CrCo₅, thin (100)-oriented layer, parent-cubic {110} orientation, thickness of about 7 Å, with replacement of the outermost cobalt by rhodium
functional: r2SCAN
remark: doubtful
net moment: 0.65 μB per atom

Co2AgAl (P-6m2)
functional: PBEsol
net moment: 0.45 μB per atom

VIr₂ (I4₁/amd, no. 141)
functional: v2-sregTM
net moment: 0.11 μB per atom

(100) Ru₃CoAl₄ surface (I4/mmm, no. 139), 6.2 Å thin film
functional: r2SCAN+rVV10
net moment: 0.20 μB per atom

(001) Cr₂Al₃ surface (P4₁32, no. 213), 6.5 Å thin film
functional: PBEsol
remark: doubtful
net moment: 0.06 μB per atom

Ti2Cr2AlGa11 (Fmm2)
functional: PBEsol
net moment: 0.22 μB per atom

(010) Fe₂Pt₃ surface (Fdd2, no. 43), 12.9 Å thin film
functional: r2SCAN
remark: doubtful: the cells may differ in a second way, such as a distortion that only some of them made, so their differences needn't come from the stated change
net moment: 1.52 μB per atom

EuOF (R-3m)
functional: PBEsol+SOC
net moment: 1.99 μB per atom

(10-10) Y₂FeCo₃ surface (P6₃/mmc, no. 194), 8.8 Å thin film
functional: HSE06
remark: doubtful: the cells may be in different spin or electronic states, so their differences needn't come from the stated change
net moment: 1.10 μB per atom

Fe₂PtPdNi₂ (P4/mmm, no. 123)
functional: r2SCAN
net moment: 1.37 μB per atom

Co3Si (Cmcm), (010) surface, 11.0 Å film
functional: r2SCAN
net moment: 0.95 μB per atom

ZrVS4 (Pc), (010) surface, 6.0 Å film
functional: r2SCAN+SOC
net moment: 0.17 μB per atom